DFT results

The initial uptake of bis(ethylcyclopentadienyl)ruthenium after the inhibitor hexafluoroacetylacetone (enol) (100 Pa; a full layer wherever it stays) on bare Ru(0001) vs. methylated amorphous SiO2 standing in for SiOCH, σ(Si-CH3) = 2.8 nm⁻², σ(OH) = 1.4 nm⁻² (precursor at 10 Pa) was studied in transition-state theory on optB88-vdW//r2SCAN+rVV10 (no better than guessing on published processes) (remark: r2SCAN+rVV10 missed its lab check on sticking probabilities; first steps on ideal surfaces, not a film's selectivity; one patch of a glass that a learned potential made; the limits are for a further step that takes 1 s or no time; the slab may have a lower form; this approach missed its lab check on selectivity; uptake on Ru(0001) is rough; uptake on SiOCH may be too high), where its lower estimate of log10 of the relative uptake rate, Ru(0001) vs. SiOCH, at T = 150 °C equals 10.4 and its upper bound of log_10(r_Ru(0001)/r_SiOCH), r = uptake rate, at 150 °C equals 14.1.